With PET-OMat-S+D3(BJ) (machine-learned potential), we obtain for In2Ga3PAs4 (Imm2) a G_VRH of 31.41 GPa, a Young's modulus E in the Hill approximation of 80.56 GPa, a ν_H of 0.283, a H_V (empirical estimate) of 4.742 GPa, an aggregate compressional wave velocity V_P of 4.459 km s⁻¹ and a transverse acoustic velocity v_T in polycrystalline form of 2.454 km s⁻¹. With PET-OMAD-S+D3(BJ) (machine-learned potential), we obtain for SrScAgSeTe2 (Cmcm) a G_VRH of 30.92 GPa, a Young's modulus E in the Hill approximation of 77.59 GPa, a ν_H of 0.255, an aggregate compressional wave velocity V_P of 3.818 km s⁻¹, a transverse acoustic velocity v_T in polycrystalline form of 2.189 km s⁻¹ and a Debye characteristic temperature from elastic data of 248.8 K. With DFT-PBEsol, we obtain for Fe₇Co₂ (P3̄m1) a G_VRH of 107.2 GPa, a Young's modulus E in the Hill approximation of 275.4 GPa, an elastic modulus C11 of 381.5 GPa, an elastic modulus C12 of 145.4 GPa, an elastic modulus C13 of 118.4 GPa and an elastic modulus C33 of 383.6 GPa. Calculations on NiCoRuSi2 (Pmma) with MACE-MPA-0 (machine-learned potential) yield a G_VRH of 77.19 GPa, a Young's modulus E in the Hill approximation of 206.9 GPa, a highest zone-center phonon frequency of the computed cell of 355.0 cm⁻¹, a ν_H of 0.340, an aggregate compressional wave velocity V_P of 6.630 km s⁻¹ and a transverse acoustic velocity v_T in polycrystalline form of 3.263 km s⁻¹. With PET-MAD-S 1.6 (machine-learned potential), we obtain for Y₂Sc₄AsS₅ (P1) a G_VRH of 51.89 GPa, a Young's modulus E in the Hill approximation of 131.1 GPa, a highest zone-center phonon frequency of the computed cell of 319.2 cm⁻¹, an enthalpy of mixing ΔH_mix from the C2/m end members Sc₆AsS₅ and Y₆AsS₅ of 19.40 meV per atom, a ν_H of 0.263 and an aggregate compressional wave velocity V_P of 6.175 km s⁻¹. Calculations on SrMgAgAl2 (Imm2) with PET-OMat-S (machine-learned potential) yield a G_VRH of 19.35 GPa, a Young's modulus E in the Hill approximation of 50.89 GPa, a ν_H of 0.315, an aggregate compressional wave velocity V_P of 4.324 km s⁻¹, a transverse acoustic velocity v_T in polycrystalline form of 2.247 km s⁻¹ and a Debye characteristic temperature from elastic data of 260.6 K. With PET-OMAD-S (machine-learned potential), we obtain for Ag2CdGeSe3Te (Amm2) a G_VRH of 11.77 GPa, a Young's modulus E in the Hill approximation of 32.61 GPa, a highest zone-center phonon frequency of the computed cell of 256.2 cm⁻¹, a ν_H of 0.385, an aggregate compressional wave velocity V_P of 3.277 km s⁻¹ and a transverse acoustic velocity v_T in polycrystalline form of 1.417 km s⁻¹. With MACE-MPA-0 (machine-learned potential), we obtain for Hf₂ZrTiN₄ (C2/m) a G_VRH of 134.0 GPa, a Young's modulus E in the Hill approximation of 343.3 GPa, a ν_H of 0.281, an aggregate compressional wave velocity V_P of 6.609 km s⁻¹, a transverse acoustic velocity v_T in polycrystalline form of 3.647 km s⁻¹ and a Debye characteristic temperature from elastic data of 538.0 K. Calculations on V₃Pd₆CuAg₂ (Cmmm) with PET-MAD-S 1.6 (machine-learned potential) yield a G_VRH of 59.55 GPa, a Young's modulus E in the Hill approximation of 157.5 GPa, a highest zone-center phonon frequency of the computed cell of 262.9 cm⁻¹, an enthalpy of mixing ΔH_mix from the P4/mmm end members VPd₂Ag and VPd₂Cu of 10.44 meV per atom, a ν_H of 0.323 and an aggregate compressional wave velocity V_P of 4.739 km s⁻¹. With Stillinger-Weber (force field), we obtain for ZnCdHg₂S₃Se (Pm) a G_VRH of 28.20 GPa, a Young's modulus E in the Hill approximation of 73.95 GPa, a highest zone-center phonon frequency of the computed cell of 424.1 cm⁻¹, an enthalpy of mixing ΔH_mix from the Pm end members Cd₂Hg₂S₃Se and Zn₂Hg₂S₃Se of 6.833 meV per atom, a ν_H of 0.311 and an aggregate compressional wave velocity V_P of 4.005 km s⁻¹. With PET-MAD-S 1.6 (machine-learned potential), we obtain for Fr₂MgF₄ (I4/mmm) a G_VRH of 9.13 GPa, a Young's modulus E in the Hill approximation of 22.29 GPa, an elastic modulus C11 of 66.55 GPa, an elastic modulus C12 of 27.84 GPa, an elastic modulus C13 of 8.63 GPa and an elastic modulus C33 of 2.56 GPa. Calculations on Y₅Sc₃As₄P₄ (C2/m) with PET-OMAD-S (machine-learned potential) yield a G_VRH of 55.18 GPa, a Young's modulus E in the Hill approximation of 137.3 GPa, a highest zone-center phonon frequency of the computed cell of 311.2 cm⁻¹, an enthalpy of mixing ΔH_mix from the R3̄m end members Y₅Sc₃As₈ and Y₅Sc₃P₈ of 4.874 meV per atom, a ν_H of 0.244 and an aggregate compressional wave velocity V_P of 5.795 km s⁻¹. With DFT-PBEsol, we obtain for In₂SnS (I4̄2d) a G_VRH of 16.08 GPa, a Young's modulus E in the Hill approximation of 42.83 GPa, an elastic modulus C11 of 53.24 GPa, an elastic modulus C12 of 37.36 GPa, an elastic modulus C13 of 35.50 GPa and an elastic modulus C33 of 58.77 GPa. With MACE-MPA-0 (machine-learned potential), we obtain for Ti₂TaW₂Mo₄ (C2/m) a G_VRH of 92.89 GPa, a Young's modulus E in the Hill approximation of 248.5 GPa, a ν_H of 0.338, an aggregate compressional wave velocity V_P of 5.680 km s⁻¹, a transverse acoustic velocity v_T in polycrystalline form of 2.812 km s⁻¹ and a Debye characteristic temperature from elastic data of 371.8 K. Calculations on Ba₃MnSb₂O₆ (P3̄m1) with CHGNet 0.3.0 (machine-learned potential) yield a G_VRH of 7.26 GPa, a Young's modulus E in the Hill approximation of 20.63 GPa, an elastic modulus C11 of 66.13 GPa, an elastic modulus C12 of 41.90 GPa, an elastic modulus C13 of 25.53 GPa and an elastic modulus C33 of 71.92 GPa. With SevenNet-0 (machine-learned potential), we obtain for Li₂MgSnSe₃S (Pc) a G_VRH of 11.91 GPa, a Young's modulus E in the Hill approximation of 31.40 GPa, a highest zone-center phonon frequency of the computed cell of 322.7 cm⁻¹, an enthalpy of mixing ΔH_mix from the Pc end members Li₂MgSnS₄ and Li₂MgSnSe₄ of -1.694 meV per atom, a ν_H of 0.318 and an aggregate compressional wave velocity V_P of 3.593 km s⁻¹. With PET-OMat-S (machine-learned potential), we obtain for Mn₃Zn₂Ga₂ (C2/m) a G_VRH of 36.37 GPa, a Young's modulus E in the Hill approximation of 95.01 GPa, a ν_H of 0.306, an aggregate compressional wave velocity V_P of 4.193 km s⁻¹, a transverse acoustic velocity v_T in polycrystalline form of 2.216 km s⁻¹ and a Debye characteristic temperature from elastic data of 306.5 K. With DFT (LDA), we obtain for TiTcPtAl (F4̄3m) a G_VRH of 119.9 GPa, a Young's modulus E in the Hill approximation of 308.1 GPa, an elastic modulus C11 of 407.7 GPa, an elastic modulus C12 of 153.9 GPa and an elastic modulus C44 of 115.5 GPa. Calculations on Ti₂CAs (R3̄m) with PET-OMAD-S (machine-learned potential) (remark: doubtful: it relaxed to a cell whose proportions differ from the given one's by over 8%) yield a G_VRH of 46.43 GPa, a Young's modulus E in the Hill approximation of 127.0 GPa, an elastic modulus C11 of 223.5 GPa, an elastic modulus C12 of 126.3 GPa, an elastic modulus C13 of 129.4 GPa and an elastic modulus C33 of 217.4 GPa. Calculations on CaMg₂PBi (P3m1) with PET-OMAD-S+D3(BJ) (machine-learned potential) yield a G_VRH of 31.92 GPa, a Young's modulus E in the Hill approximation of 78.97 GPa, an elastic modulus C11 of 93.34 GPa, an elastic modulus C12 of 38.01 GPa, an elastic modulus C13 of 29.43 GPa and an elastic modulus C33 of 74.51 GPa. With PET-MAD-S 1.6 (machine-learned potential), we obtain for Rb2Na4AsP (Pmm2) a G_VRH of 10.17 GPa, a Young's modulus E in the Hill approximation of 25.40 GPa, a highest zone-center phonon frequency of the computed cell of 224.8 cm⁻¹, an enthalpy of mixing ΔH_mix from the Pmmn end members RbNa₂P and RbNa₂As of 1.000 meV per atom, a ν_H of 0.249 and an aggregate compressional wave velocity V_P of 3.466 km s⁻¹. With PET-MAD-S 1.6 (machine-learned potential), we obtain for Ta2Nb2N5 (Cm) a G_VRH of 131.0 GPa, a Young's modulus E in the Hill approximation of 337.1 GPa, a highest zone-center phonon frequency of the computed cell of 610.4 cm⁻¹, an enthalpy of mixing ΔH_mix from the I4/m end members Ta₄N₅ and Nb₄N₅ of -14.57 meV per atom, a ν_H of 0.287 and an aggregate compressional wave velocity V_P of 6.570 km s⁻¹. Calculations on ZrNbGa (I4/mmm) with SevenNet-0 (machine-learned potential) yield a G_VRH of 16.27 GPa, a Young's modulus E in the Hill approximation of 46.49 GPa, an elastic modulus C11 of 115.4 GPa, an elastic modulus C12 of 104.0 GPa, an elastic modulus C13 of 93.42 GPa and an elastic modulus C33 of 184.9 GPa. Calculations on FeCo2Ge2 (Pmma) with MACE-MPA-0 (machine-learned potential) yield a G_VRH of 56.74 GPa, a Young's modulus E in the Hill approximation of 152.8 GPa and a ν_H of 0.347.